Si3C2Ge in I-4m2; PBE+D3(BJ); density of states within about 0.2 eV of the Fermi level 0.186 states/eV per atom
RuNiAl2 in P4/mmm, (110) surface, 6.3 Å film; GGA-PBE; density of states within about 0.2 eV of the Fermi level 0.483 states/eV per atom
NbW in Cmmm; DFT-LDA; density of states within about 0.2 eV of the Fermi level 0.590 states/eV per atom; mean Fermi velocity 7.918 10⁵ m/s
BiIn2(11-20) slab in P-6m2, 10.9 Å film; DFT-LDA; density of states within about 0.2 eV of the Fermi level 0.474 states/eV per atom
Hf2TiSe6 in R-3; DFT-LDA (remark: doubtful); density of states within about 0.2 eV of the Fermi level 0.174 states/eV per atom
Co9NbTa2(0001) slab in P-3m1, 6.3 Å film; GGA-PBE; density of states within about 0.2 eV of the Fermi level 1.788 states/eV per atom
AlB2-type B2Sc(11-20) slab in P6/mmm, 7.8 Å film; DFT-LDA; density of states within about 0.2 eV of the Fermi level 0.363 states/eV per atom
CaPd2Si2(100) slab in I4/mmm, 6.2 Å film; DFT-LDA (remark: doubtful); density of states within about 0.2 eV of the Fermi level 0.591 states/eV per atom
epsilon-OTi(10-11) slab, 4.7 Å film; r²SCAN; density of states within about 0.2 eV of the Fermi level 0.601 states/eV per atom
TiOBr in Pmmn, sheet, 2 layers; DFT-LDA; density of states within about 0.2 eV of the Fermi level 0.515 states/eV per atom
Bi2SnZn(11-20) slab in R3m, 9.2 Å film; r²SCAN (remark: doubtful); density of states within about 0.2 eV of the Fermi level 0.111 states/eV per atom
SSeTi in P3m1; DFT-LDA; density of states within about 0.2 eV of the Fermi level 0.268 states/eV per atom; mean Fermi velocity 3.709 10⁵ m/s
PbBi in P4/mmm, (110) surface, 12.5 Å film; GGA-PBEsol (remark: doubtful: the k-mesh, or the interpolation on it, may be too coarse); density of states within about 0.2 eV of the Fermi level 0.593 states/eV per atom
FeB-type SiZr(010) slab, 3.8 Å film; PW91; density of states within about 0.2 eV of the Fermi level 0.612 states/eV per atom
Ga8PtZn, (010) slab, about 12 Å thick (on the ordered crystal's own axes), with Si for the outermost Ga; PW91; density of states within about 0.2 eV of the Fermi level 0.386 states/eV per atom
NbPt2(110) slab in Immm, 9.1 Å film; GGA-PBE; density of states within about 0.2 eV of the Fermi level 0.823 states/eV per atom